Simulation summary

HSE06 on r²SCAN geometries gives an O atom (bonded to 1 In, 1 Ga and 1 Zn; to 1 In, 1 Ga and 2 Zn without the defect; 1.64 Å from the defect) at interstitial H (charge +1; as a hydroxyl; nearest metals Zn at 2.3 Å, Zn at 2.4 Å, Zn at 2.5 Å, In at 2.5 Å and In at 2.7 Å) in amorphous InGaZnO4 (remark: such values missed their lab check; a learned potential made the glass) a ¹⁷O quadrupole coupling C_Q (eQV_zz/h) of 2.53 MHz.
r²SCAN+rVV10 predicts that the band of the symmetric C-H stretch of CH3 bonded to N (4 modes per cell) at the reacting site before the step O-Hf(C5H5)(NMe2)2* → O-HfH(C5H5)(NMe2)* + MeN=CH2 (earlier: HfCp(NMe2)3 binds at O-H and loses NMe2 as HNMe2) on α-cristobalite SiO2(101) surface with 4.9 single silanol groups per nm² (1.6 nm² cell) (remark: not checked against measurements) has an I_IR per cell (E ⊥ surface) of 41 km/mol.